crystal; space group; system; functional; remark; lowest eigenvalue of the elastic dipole tensor in charge state -2, with the Fermi level at the VBM (positive for lattice expansion) [eV]; elastic dipole tensor, middle principal component, q = -2, EF at VBM, positive if the defect expands the lattice [eV]; P_max(q = -2, EF = E_VBM), largest eigenvalue of the elastic dipole tensor (positive = expansion) [eV]
4H-SiC; P63mc; B on C's site next to B on Si's site, in its lowest form at each charge; DFT-HSE06; "the pair may not be bound; not checked against measurements"; -4.2; -3.6; 4.2